First-principles data

Q: What does AM05 give for a neutral zirconium monovacancy (site 2 of 2) in Zr4C2SbS [P-6m2, hexagonal] (calculated in a cell of 32 atoms)?
A: The density of states within about 0.4 eV of the Fermi level is 0.380 states/eV per atom.

Q: What does optB86b-vdW give for a (010)-oriented ordered Sn0.25Si0.25Ge0.5 surface [Pmc21, orthorhombic] (H-capped slab of thickness 14.2 Å)?
A: The ionization energy is 4.30 eV.

Task: estimate the r2SCAN+rVV10 result for a platinum dopant on a ruthenium site in Mg3Ru2Ga3 [P-62m, hexagonal] (1 of 6 replaced).
Answer: substitution energy -0.88 eV

Q: What does DFT-HSE06 give for V3S4 [C2/m, monoclinic] (remark: not the ground state; doubtful: it includes the strain energy of another functional's geometry)?
A: The formation energy is -1.28 eV/atom.

Task: estimate the MS-PBEl result for the (110) surface of LaRhP [I41md] (5.8 Å film).
Answer: computed band gap 0.00 eV
In experiments on bulk LaRhP (I41md), the band gap is 0 eV (a metal, no gap).

Q: What does BEEF-vdW give for a neutral aluminum monovacancy (site 1 of 7) in Al7P3As4 [R3m, rhombohedral] (calculated in a cell of 56 atoms) (remark: doubtful: the moment doesn't fit the electron count, so bands are partly filled on this k-mesh)?
A: The net spin moment of the cell is 1.223 μB and the largest spin moment on one atom is 0.266 μB.

Q: What does DFT (LDA) give for an antimony dopant on a cobalt site (6-fold site) in Hf4Co7Ge6 [Im-3m, cubic] (1 of 14 replaced)?
A: The density of states within about 0.4 eV of the Fermi level is 0.709 states/eV per atom.

Task: estimate the DFT-PBEsol result for a nickel dopant on an indium site in a sheet of ordered In0.5Ga0.5Te (1 of 9 replaced) (remark: doubtful).
Answer: substitution energy 1.56 eV

Task: estimate the DFT-HSE06 result for a (100)-oriented HgZn2SSe2 surface [I-4m2, tetragonal] (4.0 Å thick layer).
Answer: surface energy 0.21 J/m2

Q: What does HSEsol give for a (010)-oriented AcHO2 surface [P21/m, monoclinic] (12.2 Å thick layer)?
A: The computed smallest direct gap is 3.966 eV.

Task: estimate the OFR2 result for a (110)-oriented Ta3Ni2 surface [I4/mmm, tetragonal] (8.9 Å thick layer).
Answer: work function 4.58 eV

Q: What does DFT-PBEsol give for FrYPo2 [P63/mmc, hexagonal]?
A: The elastic constant C13 is 17.89 GPa, the elastic constant C33 is 51.34 GPa, the elastic constant C44 is 17.65 GPa and the Poisson's ratio (Hill average) is 0.266.